{"compound": "HfTiInN", "space_group": "P-3m1", "system": "(10-10) surface, 8.2 Å film", "method": "PBEsol", "electronic density of states near the Fermi level (within about 0.2 eV) [states/eV per atom]": 0.841}
{"compound": "chalcopyrite AgAlSe2", "space_group": "I-42d", "system": "Pb_{Al}, 1 out of 10", "method": "r²SCAN+rVV10", "substitution energy [eV]": 2.35}
{"compound": "CuI2O6", "space_group": "P21/m", "method": "r²SCAN+rVV10", "largest single-site spin moment (m_max) [μB]": 0.702}
{"compound": "Mg2TiIr5B2", "space_group": "P4/mbm", "system": "C_{B}, 1 out of 8", "method": "r2SCAN", "electronic density of states near the Fermi level (within about 0.4 eV) [states/eV per atom]": 0.186}